When HfPtSSe3 (Pm) is calculated with MACE-MPA-0+D3(BJ) (machine-learned potential), the lowest ω_opt(Γ) (< 0 if imaginary) is 61.63 cm⁻¹. When C24H28N2O4 (C2/c, monoclinic) (at 1 GPa) is calculated with SCAN0, the theoretical minimum direct band gap is 3.103 eV. When TiPdGe (Pnma, orthorhombic) is calculated with HSE06, the average DOS within approximately ±0.4 eV of the Fermi level is 0.222 states/eV per atom. When Hf4Mo (Fmmm, orthorhombic) is calculated with HSE06, the atomic volume is 21 Å^3/atom. When InNbS3 (P21/m, monoclinic) is calculated with r2SCAN+rVV10 (remark: doubtful: it includes the strain energy of another functional's geometry), the heat of formation is -0.9 eV/atom. When Fe14AlGe (Cmmm, orthorhombic) is calculated with PBEsol, the speed of sound (longitudinal, polycrystalline) is 5.978 km s⁻¹, the polycrystalline shear wave velocity is 3.324 km s⁻¹ and the elastic-constant Debye temperature TD is 494.6 K. When Zr2Pt2Te3Se5 (Pm) (+0.8% uniaxial strain along [010]) is calculated with r2SCAN+rVV10, the atomic volume is 26 Å^3/atom. When YSc2Al2N5 (R3m) (-2% biaxial strain in the (0001) plane) is calculated with r2SCAN, the strain along the (0001) plane normal is 0.736 %.